{"formula": "CdSnSiGeO₇", "sg": "P1", "xc": "PBEsol", "energy of mixing from CdSnGe2O7 and CdSnSi2O7 in the C2 structure [meV/atom]": 1.919}